r2SCAN run on Ta₄N₃ (space group I4/mmm, tetragonal), v_Ta⁰, ordered alloy, rich limits from the elemental phases or the onset of spontaneous vacancy formation, competing phases neglected (remark: not checked against measurements) finished: defect formation energy (Ta-rich) = 0.28 eV, defect formation energy (N-rich) = 0.00 eV
rev-vdW-DF2 run on acac adsorbed on Al/Ni-terminated NiAl(110) precovered with 12.8 Al per nm², 0.94 nm² cell, acac: acetylacetonate (remark: this method missed its lab check on clean surfaces; the surface itself rearranges) finished: formation energy E_f with respect to gaseous CH₄, H₂O and H₂ = 3.18 eV, ΔΔE_ads vs. clean surface (positive = weaker binding) = -0.83 eV
HSE06 run on F interstitial in amorphous In-Ga-Zn-O (In:Ga:Zn = 3:1:1), fluoride site at q = -1, F–In bond lengths 2.15 and 2.27 Å, Fermi level at the CBM, referenced to ½F₂ (remark: a learned potential made the glass; not checked against measurements; one site in one model) finished: formation energy at charge -1 = -3.13 eV
optB88-vdW//rev-vdW-DF2 run on H(ads) on Ir(111) with an existing CO coverage of 7.8 nm⁻², simulation cell of 1.03 nm² in the surface plane (remark: the same calculation in rev-vdW-DF2 missed its lab check on clean surfaces) finished: ΔEf (vs. H₂(g)) = -0.35 eV, ΔΔE_ads vs. clean surface (positive = weaker binding) = 0.12 eV
r2SCAN run on absorbed moisture (a single H2O, molecular or as two -OH groups) in low-density amorphous InGaZnO₄ at 5.53 g/cc, at a site beside a void where it rests at charge 0 as two hydroxyls, with O bonded to In at 2.14 Å, In at 2.21 Å, In at 2.26 Å, and O bonded to In at 2.14 Å, In at 2.20 Å, Fermi level at the conduction band minimum, against water vapour (remark: a learned potential made the glass; not checked against measurements, and a related check on crystals missed; without dispersion; one site in one model) finished: formation energy at charge 0 = -1.64 eV
HSE06 run on an O vacancy near the interface of HfO2 on Si(001), 6.6 Å into the amorphous HfO2 from interface 2, the lower (001) face of Si against HfO2, at a site bonded to 3 Hf, Fermi level at the VBM of Si, against O2 molecules (remark: one site in one model; not checked against measurements) finished: formation energy of the defect with charge q = +1 = 5.10 eV, formation energy of the defect with charge q = 0 = 6.21 eV
HISS run on +2 charge state of a peroxide created by self-trapping of holes in a-In-Ga-O (In-to-Ga ratio of 2 to 1), no more than a few Å from an O site at the VB top that originally had one Ga–O bond of 1.81 Å and In–O bonds of 2.08 and 2.14 Å, Fermi level at Ec, defect-free film taken as zero (remark: a learned potential made the glass; not checked against measurements, and a related check on crystals missed; one site in one model) finished: formation energy at charge +2 = 3.24 eV
rev-vdW-DF2 run on Hf(CH3O)(MeCp)2(CH2) adsorbed on Si-terminated HfSi(210) (axes b < c < a) (remark: this method missed its lab check) finished: ΔE_form (ref. Hf(s), CH₄(g), H₂O(g), H₂(g)) = 9.26 eV